## gas-phase dissociative electron attachment e⁻ + BMe2(tBu) → BMe(tBu)⁻ + CH3
PBE0-D3(BJ)//ωB97X-D3(BJ) results
remark: not checked against measurements
thermochemical threshold E_th(0 K): 4.34 eV

## an extra Co atom in amorphous La2O3, mean over cells' lowest sites
DFT (r2SCAN) results
remark: not checked against measurements; a learned potential made the glass; charge or spin leaves the guest in some cells; an electronic state is unsure
E(2+/3+) - E_VBM: 0.63 eV

## Si, Au-O pair (Au_Si–Oᵢ), total magnetization (μB): 0 for q = +1, 1 for q = 0
DD-r2SCAN results
remark: such values missed their lab check
FWHM at 0 K of the luminescence from electron capture by a centre of charge +1: 0.10 eV
PL FWHM (0 K, hole capture, initial charge 0): 0.09 eV

## hydroxylated (001) surface of monoclinic HfO₂ with 7.6 bridging OH groups per nm², band of the bend of OH bonded to two Hf (the lower in wavenumber of 2 such; 3 modes per cell) at the reacting site before the step O-H* + O-MoO2Cl* → (O)2MoO2* + HCl (earlier: MoO2Cl2 binds at O-H and loses Cl as HCl), computational cell 1.1 nm² in area
DFT (PBEsol) results
remark: such values missed their lab check in r2SCAN+rVV10
harmonic band position averaged over modes with intensities as weights: 774 cm^-1

## HfO₄Zr (Pc), Si-O pair (Si_Hf–Oᵢ), polar orthorhombic phase, Hf and Zr in alternate (001) planes, charge +2, at a 4-fold site of O, C1 symmetry, atom: the defect's O with the longer distance to its nearest O, with 1 O, 2 Hf and 1 Zr as neighbours
DFT (r2SCAN) results
on-site IFC along the stiffest principal axis (rest of the lattice fixed): 27.3 eV/Å²
middle eigenvalue of the on-site force-constant matrix with all other atoms held fixed: 11.5 eV/Å²
smallest eigenvalue of the on-site force-constant matrix with all other atoms held fixed: 9.42 eV/Å²

## GaN, Li-O pair (Li_Ga–O_N), charge +1, spin 1, about C1 symmetry, nucleus: Ga with 4 N at 1.92 to 1.95 Å, 1.95 Å from the atom with the most spin
DD-PBE0 on HSE06 geometries results
e²qQ/h for ⁶⁹Ga: 12.6 MHz
atomic spin population (Voronoi partitioning): -0.006 electrons

## V_N–H complex near the Si₃N₄/polar GaN interface, 1.4 Å deep in GaN, interface 1, Ga-face (0001) GaN/Si₃N₄
hybrid DFT (HSE06) results
remark: one site in one model; the glass itself may hold the carrier; the passivant doesn't stay bonded at the defect; its depth differs with its charge; this method missed its lab check
(+4/+2) charge transition level above the VBM of GaN: 0.11 eV

## NiSi(010) (clean surface, Pnma indexing, b = shortest axis), O atom (bonded to C; one of 5 alike) of intact adsorbed Cr(CO)6, surface coverage 0.89 nm⁻²
PBEsol ΔSCF on r2SCAN+rVV10 geometries results
remark: not checked against measurements; the thin slab distorts; the surface is metastable, as it has a lower form; at best metastable, as a reacted form is lower
O 1s BE shift (after adding the work function of the surface without adsorbates, reference: O attached to C in Cr(CO)₆ vapor): -2.36 eV